Simulation summary

SrAg3Ga (I4mm), (100) surface, 7.0 Å film by r2SCAN => average DOS within approximately ±0.2 eV of the Fermi level 0.506 states/eV per atom
(0 1 0) Ga2ZnSr surface (Cmcm), film thickness 10.6 Å by HSE06 => calculated band-gap energy 0.00 eV
Cu2YLiP2 (P-3m1) by BEEF-vdW => average DOS within approximately ±0.2 eV of the Fermi level 0.073 states/eV per atom
Zn4MoTi5 (P4/mmm) by HSE06 (remark: doubtful: it includes the strain energy of another functional's geometry) => heat of formation -0.17 eV per atom
NiPSe3 (nickel phosphorus triselenide) (C2/m) by HSE06 (remark: not the ground state) => calculated widest gap in the density of states around E_F 1.597 eV, calculated HOMO-LUMO gap 1.597 eV, maximum local spin moment 1.495 μ_B; vs measured: optical gap 1.2 eV
(1 1 0) AlIn2As3 surface (Cmc21), film thickness 12.4 Å by N12-SX => calculated band-gap energy 1.86 eV
(1 1 0) AgCa5 surface (P4/mmm), film thickness 10.6 Å by r2SCAN => surface formation energy 0.54 J/m2
Cd3PI3 (Pm), arsenic-on-phosphorus substitution (As_P), 1 out of 4 by HSE06 => ΔE_sub -0.08 eV
ScSb (scandium antimonide) (P63/mmc), neutral scandium-on-antimony antisite defect (Sc_Sb) (site 2 of 2), in the antimony-rich limit, using a cell of 32 atoms by r2SCAN => ΔE_f 6.91 eV
Hf2TaNbC4 (I4/mmm), neutral Hf vacancy, 32-atom cell, from the pure elements by LAK (remark: doubtful: it includes the strain energy of another functional's geometry) => ΔE_f 6.45 eV
Ag2Te3Mo3O16 (C2), neutral O vacancy (site 6 of 8), 24-atom cell by LAK => total spin moment per cell 2 μ_B, maximum local spin moment 0.870 μ_B
PbCdSn2Se4 (P2/m), neutral Sn vacancy (site 2 of 2), 32-atom cell, from the pure elements by PET-OMat-S (machine-learned potential) => ΔE_f 0.93 eV
In2Ag6Ni3 (C2/m) by PBEsol => cell volume per atom 15.5 A^3/atom
beta-technetium trichloride, neutral chlorine-on-technetium antisite defect (Cl_Tc), periodic cell with 32 atoms by r2SCAN+rVV10 => average DOS within approximately ±0.4 eV of the Fermi level 0.651 states/eV per atom
ordered FeSbSe0.5S0.5 (P-1) by PBEsol => cell volume per atom 16.7 A^3/atom
Cr3WZr2 (R-3m) by r2SCAN => heat of formation 0.12 eV per atom
ZnAuPd2, slab cut parallel to the (110) plane, thickness: approx. 9 Å by LDA => WF 5.16 eV
Ti2RhC (R-3m), (11-20) surface, 5.9 Å film by r2SCAN => WF 3.52 eV
SnCu2In2 (C2/c) by r2SCAN => lowest zone-center optical phonon frequency (negative if imaginary) 35.21 cm^-1
WMo3ReS10 (Cm), sheet, 2 layers by r2SCAN+D3(BJ) => cleavage energy E_cl 0.48 J/m2
ordered MoSe0.5Te1.5 (P2/m), 2D form, 1L by r2SCAN+rVV10 => heat of formation -0.33 eV per atom
MoW2Ta (P4/mmm), scandium-on-tantalum substitution (Sc_Ta), 1 out of 8 by vdW-DF2 (remark: doubtful: it includes the strain energy of another functional's geometry) => ΔE_sub 0.71 eV
ordered VW0.5Mo0.5Si4 (P2/m) by PBEsol => average DOS within approximately ±0.4 eV of the Fermi level 0.325 states/eV per atom
Ni4Co2FeMn (P-4m2), lithium-on-manganese substitution (Li_Mn), 1 out of 4 by PBEsol => average DOS within approximately ±0.4 eV of the Fermi level 1.115 states/eV per atom, spin polarization around the Fermi energy -13.00 %, total spin moment per cell 39.25 μ_B, maximum local spin moment 2.786 μ_B
AlIr2Y3Mg3 (P31m) by r2SCAN => average DOS within approximately ±0.4 eV of the Fermi level 0.575 states/eV per atom
cubic tantalum carbide by HSE06 => average DOS within approximately ±0.4 eV of the Fermi level 0.252 states/eV per atom
hexagonal La2O3 (P-3m1), V substituting for La, 1 in 18 by DSH => calculated HOMO-LUMO gap 5.221 eV, total spin moment per cell 2 μ_B, maximum local spin moment 1.506 μ_B
InSc (P4/mmm) by r2SCAN+rVV10 => average DOS within approximately ±0.4 eV of the Fermi level 0.788 states/eV per atom
CoIr2, slab cut parallel to the (110) plane, around 9 Å thick, {100} surface in the parent cubic setting, substitutional Fe on the outermost Co sites by HSE06 => net magnetization 0.68 μB per atom
G-phase Al12Mn, chromium-on-manganese substitution (Cr_Mn), 1 out of 4 by r2SCAN+rVV10 => average DOS within approximately ±0.4 eV of the Fermi level 0.289 states/eV per atom
UBi2O6 (P-3m1) by PBEsol+U => cell volume per atom 13.8 A^3/atom
CoGa2 (I4/mmm), (100) surface, 7.9 Å film by MACE-MPA-0 (machine-learned potential) => surface formation energy 1.15 J/m2